Calculated properties

| crystal | symmetry | system | theory | remark | result |
|---|---|---|---|---|---|
| FeNiB2 | Amm2 | (010) surface, 7.3 Å film | GGA-PBE | - | average nearest-neighbor distance 1.934 Å; film thickness (nucleus to nucleus) 5.800 Å; shortest interatomic distance d_min 1.734 Å |
| IrCoGeSi(001) surface | P21 | 14.3 Å thick film | GGA-PBE | - | average nearest-neighbor distance 2.350 Å; film thickness (nucleus to nucleus) 13.69 Å; shortest interatomic distance d_min 2.245 Å |
| Na2Bi2S3Te(010) surface | Cm | 8.3 Å thick film | GGA-PBE | - | average nearest-neighbor distance 2.674 Å; film thickness (nucleus to nucleus) 7.406 Å; shortest interatomic distance d_min 2.558 Å |
| GeSi2C2Sn(100) surface | I-4m2 | 3.5 Å thick film | r²SCAN | - | average nearest-neighbor distance 1.954 Å; film thickness (nucleus to nucleus) 5.730 Å; shortest interatomic distance d_min 1.769 Å |
| CdZnTe2 | I-42d | (110) surface, 8.9 Å film | GGA-PBEsol | - | average nearest-neighbor distance 2.641 Å; film thickness (nucleus to nucleus) 7.330 Å; shortest interatomic distance d_min 2.576 Å |
| γ′-Cu3Al(100) surface | - | 6.3 Å thick film | r²SCAN | - | average nearest-neighbor distance 2.555 Å; film thickness (nucleus to nucleus) 4.348 Å; shortest interatomic distance d_min 2.534 Å |
| Au4O3S3(100) surface | C2 | 12.9 Å thick film | LDA | - | average nearest-neighbor distance 2.083 Å; film thickness (nucleus to nucleus) 12.74 Å; shortest interatomic distance d_min 1.920 Å |
| L12 Fe3Ni | Pm-3m | (111) surface, 8.0 Å film | GGA-PBEsol | - | average nearest-neighbor distance 2.474 Å; film thickness (nucleus to nucleus) 6.194 Å; shortest interatomic distance d_min 2.465 Å |
| VPtSi(110) surface | F-43m | 10.3 Å thick film | GGA-PBE | doubtful | average nearest-neighbor distance 2.466 Å; film thickness (nucleus to nucleus) 8.349 Å; shortest interatomic distance d_min 2.385 Å |
| In3Al2PAs4(11-20) surface | R3m | 4.2 Å thick film | GGA-PBE | - | average nearest-neighbor distance 2.494 Å; film thickness (nucleus to nucleus) 2.911 Å; shortest interatomic distance d_min 2.308 Å |
| Ga2TeSe | Cm | sheet, 1 layer | PBE+D3(BJ) | - | average nearest-neighbor distance 2.517 Å; geometric thickness (center to center of the outermost atoms) 3.448 Å; unit-cell parameter a 3.932 Å; b lattice parameter 9.904 Å |
| CoNiRu | Imm2 | (010) surface, 3.5 Å film | GGA-PBEsol | - | average nearest-neighbor distance 2.380 Å; film thickness (nucleus to nucleus) 1.802 Å; shortest interatomic distance d_min 2.377 Å |
| rutile-type tungsten(IV) oxide(001) surface | - | 5.3 Å thick film | GGA-PBEsol | - | average nearest-neighbor distance 1.907 Å; film thickness (nucleus to nucleus) 3.897 Å; shortest interatomic distance d_min 1.890 Å |
| NiCoPd(11-20) surface | P3m1 | 6.6 Å thick film | GGA-PBE | - | average nearest-neighbor distance 2.430 Å; film thickness (nucleus to nucleus) 5.535 Å; shortest interatomic distance d_min 2.347 Å |
| MnTe (manganese monotelluride) | P63/mmc | (11-20) slab, 8.1 Å thick film | LDA | - | average nearest-neighbor distance 2.560 Å; film thickness (nucleus to nucleus) 6.559 Å; shortest interatomic distance d_min 2.547 Å |
| ordered GaSe0.625S0.375 | Cm | nanosheet, 2 monolayers | PBE+D3(BJ) | - | average nearest-neighbor distance 2.411 Å; geometric thickness (center to center of the outermost atoms) 12.81 Å; average interlayer spacing 7.893 Å |
| PtNiGeSi(100) surface | Pmn21 | 7.1 Å thick film | GGA-PBE | - | average nearest-neighbor distance 2.354 Å; film thickness (nucleus to nucleus) 5.481 Å; shortest interatomic distance d_min 2.272 Å |
| PdNiSi4(11-20) surface | R-3m | 5.9 Å thick film | GGA-PBEsol | - | average nearest-neighbor distance 2.349 Å; film thickness (nucleus to nucleus) 4.197 Å; shortest interatomic distance d_min 2.294 Å |
| CoFe | - | film, in (110) orientation,, ~8 Å thick, outermost Fe replaced by Al | GGA-PBEsol | - | average nearest-neighbor distance 2.370 Å; geometric thickness (center to center of the outermost atoms) 6.120 Å; first-neighbor distance from a substitutional site to the film's host atoms 2.436 Å |
| TiSiN2O(010) surface | Cc | 8.7 Å thick film | GGA-PBEsol | - | average nearest-neighbor distance 1.693 Å; film thickness (nucleus to nucleus) 8.335 Å; shortest interatomic distance d_min 1.613 Å |
| PtCu2(001) surface | I4/mmm | 19.6 Å thick film | GGA-PBEsol | - | average nearest-neighbor distance 2.526 Å; film thickness (nucleus to nucleus) 18.30 Å; shortest interatomic distance d_min 2.469 Å |
| Ni2GeSi | Pmc21 | (010) surface, 5.8 Å film | GGA-PBE | - | average nearest-neighbor distance 2.285 Å; film thickness (nucleus to nucleus) 4.305 Å; shortest interatomic distance d_min 2.236 Å |
| Ga3PAsSb(11-20) surface | P3m1 | 4.1 Å thick film | GGA-PBEsol | - | average nearest-neighbor distance 2.383 Å; film thickness (nucleus to nucleus) 3.013 Å; shortest interatomic distance d_min 2.290 Å |
| Zr3RuW2Si3(010) surface | Amm2 | 18.3 Å thick film | GGA-PBE | - | average nearest-neighbor distance 2.599 Å; film thickness (nucleus to nucleus) 16.83 Å; shortest interatomic distance d_min 2.449 Å |
| MgAg(110) surface | Pm-3m | 6.9 Å thick film | LDA | - | average nearest-neighbor distance 2.759 Å; film thickness (nucleus to nucleus) 4.720 Å; shortest interatomic distance d_min 2.708 Å |
| TaSb2 | C2/m | (001) surface, 21.4 Å film | GGA-PBEsol | - | average nearest-neighbor distance 2.825 Å; film thickness (nucleus to nucleus) 19.79 Å; shortest interatomic distance d_min 2.782 Å |
| In4AlP2As3(100) surface | I-4m2 | 6.3 Å thick film | GGA-PBEsol | - | average nearest-neighbor distance 2.532 Å; film thickness (nucleus to nucleus) 4.822 Å; shortest interatomic distance d_min 2.451 Å |
| SnBi | I-4m2 | (100) surface, 15.5 Å film | GGA-PBE | - | average nearest-neighbor distance 3.165 Å; film thickness (nucleus to nucleus) 12.93 Å; shortest interatomic distance d_min 3.151 Å |
| TaAl12 | Im-3 | (001) surface, 3.8 Å film | GGA-PBE | - | average nearest-neighbor distance 2.720 Å; film thickness (nucleus to nucleus) 2.746 Å; shortest interatomic distance d_min 2.702 Å |
| tetragonal IrV(110) surface | - | 9.6 Å thick film | GGA-PBEsol | - | average nearest-neighbor distance 2.590 Å; film thickness (nucleus to nucleus) 7.574 Å; shortest interatomic distance d_min 2.554 Å |
| ordered Cd0.5Zn0.5O(110) surface | P4/mmm | 4.5 Å thick film | GGA-PBEsol | - | average nearest-neighbor distance 2.139 Å; film thickness (nucleus to nucleus) 2.431 Å; shortest interatomic distance d_min 2.015 Å |
| ordered InP0.2As0.8(100) surface | I-4m2 | 6.5 Å thick film | GGA-PBE | - | average nearest-neighbor distance 2.641 Å; film thickness (nucleus to nucleus) 4.886 Å; shortest interatomic distance d_min 2.574 Å |